Simulation summary

| Compound | Space group | Case | Method | Remark | Result |
|---|---|---|---|---|---|
| WRh8 | I4/mmm | (110) surface, 11.4 Å film | hybrid DFT (HSE06) | - | electron work function 4.79 eV |
| Pb3SnSSe3 | Pmm2 | As substituting for Se (site 2 of 3), 1 in 12 | hybrid DFT (HSE06) | doubtful: the cells may differ in a second way, such as a distortion that only some of them made, so their differences needn't come from the stated change | substitution energy E_sub 1.33 eV |
| ZnSc3Mg(010) slab | Cmcm | thickness t = 9.5 Å | PET-OMat-S (machine-learned potential) | - | surface energy 1.06 J m-2 |
| RhPd4Zn5 | P4/mmm | - | PET-OMAD-S (machine-learned potential) | - | lowest q = 0 optical phonon frequency ν_opt (minus sign if imaginary) 62.77 cm^-1 |
| Y2RuAgC | P4/mmm | - | hybrid DFT (HSE06) | - | average DOS within approximately ±0.4 eV of the Fermi level 0.374 states/eV per atom |
| Ta4PtNi | - | (101) film, about 8 Å thick, with Pd for the outermost Ni | DFT (PBEsol) | - | average DOS within approximately ±0.2 eV of the Fermi level 1.009 states/eV per atom |
| Mg3Y3PtSi2 | P-62m | - | rev-vdW-DF2 | - | average DOS within approximately ±0.4 eV of the Fermi level 0.406 states/eV per atom |
| Rb6TeSF2 | Fm-3m | - | PET-MAD-S 1.6+D3(BJ) (machine-learned potential) | - | incompressibility 24 GPa |